Simulation summary

When Mg4ZnSSe4 (P1) (-1% axial strain in the [001] direction) is calculated with BLYP, the conduction-band effective mass is 0.20 m0.